First-principles data

Within DFT-HSE06, the (10-10) facet of w-InN (12.4 Å film) is found to have a calculated Eg (direct) of 0.855 eV. In the lab, bulk InN (wurtzite, P63mc) shows a band gap of 0.7 eV (298 K, approximate).